Relaxed structures from a DFT study of one Na atom on free-standing monolayer 1T-SnS2 with two S vacancies, one in each face and as close as they can be

They can include metastable forms and reference structures, such as a clean host or a free molecule. Learned potentials proposed many of the starting structures, and made any amorphous part.

A slab (S30Sn16), relaxed in r2SCAN+rVV10:
46
Lattice="14.6204 0 0 -7.3102 12.6617 0 0 0 17" pbc="T T F"
S 4.747 2.671 6.845
S 1.048 2.768 6.766
S 11.815 2.573 6.992
S -0.946 5.839 6.971
S 6.416 5.813 6.998
S 10.079 5.762 7.034
S 2.789 5.885 6.979
S 8.275 8.893 7.028
S 8.273 2.588 7.066
S -2.78 9.037 7.11
S 0.904 8.98 7.105
S -0.995 12.096 7.103
S 4.581 9.161 7.198
S 2.775 12.059 7.213
S -5.004 12.062 7.472
Sn 2.893 1.715 8.095
Sn 13.75 1.433 8.222
Sn 0.905 4.736 8.338
Sn 4.617 4.801 8.428
Sn 6.5 7.976 8.437
Sn 6.43 1.571 8.498
Sn 8.248 4.744 8.483
Sn 11.888 4.692 8.453
Sn -0.949 7.896 8.522
Sn 2.734 7.887 8.545
Sn 9.983 7.924 8.493
Sn 10.066 1.555 8.593
Sn -2.833 11.069 8.648
Sn 0.835 11.062 8.589
Sn 4.378 11.003 8.952
S -0.84 3.526 9.768
S 2.736 3.595 9.775
S 4.483 0.623 9.903
S 6.381 3.697 9.92
S 0.897 6.748 9.927
S -2.753 6.8 9.934
S 4.616 6.866 9.932
Sn -6.202 11.757 9.897
S 8.168 0.521 10.025
S 10.066 3.688 9.982
S 8.209 6.819 9.981
S -0.941 9.994 10.039
S 6.449 10.074 10.015
S 11.779 0.492 10.131
S -4.449 9.897 10.234
S 2.58 9.89 10.181
